Relaxed structures from a DFT study of the aqueous oxidation of the Si-Si bond of SiF-Si at a corner of a ten-atom cage cut from silicon and capped with H, as on a (111) face (a cluster model of silicon) by HO2⁻; 3 further explicit waters, multistep oxidation

They can include metastable forms and fragments. Learned potentials proposed many of the starting structures.

An intermediate (1 F, 22 H, 5 O and 10 Si atoms, charge -1, singlet), relaxed in B3LYP-D4 in a continuum of water:
38
pbc="F F F"
F 2.749 0.856 0.031
Si 1.334 0.06 0.459
Si 2.063 -1.891 1.556
Si 0.291 -2.962 2.654
Si -0.664 -1.462 4.186
Si -1.507 0.416 3.058
Si -2.987 -0.272 1.376
Si -1.77 -1.539 -0.184
Si -1.261 -3.51 0.986
Si 0.018 -0.296 -1.445
Si 0.282 1.499 1.997
O 1.129 0.794 -2.535
O 2.462 0.256 -2.744
O 1.253 3.418 -1.756
O -0.082 4.125 -4.146
O 0.171 1.445 -5
H 3.126 -1.494 2.525
H 2.688 -2.816 0.567
H 0.807 -4.16 3.38
H 0.351 -1.045 5.195
H -1.769 -2.139 4.921
H -2.141 1.345 4.04
H -3.563 0.952 0.745
H -4.129 -1.003 2.002
H -2.798 -1.958 -1.201
H -2.447 -4.169 1.609
H -0.63 -4.528 0.093
H 0.291 -1.498 -2.283
H -1.022 0.702 -1.849
H 1.297 1.943 2.995
H -0.194 2.716 1.277
H 2.947 0.595 -1.967
H 0.719 3.471 -0.948
H 1.236 2.459 -2.003
H 0.35 3.995 -3.274
H -0.032 3.23 -4.549
H 0.887 1.308 -5.638
H 0.545 1.156 -4.128
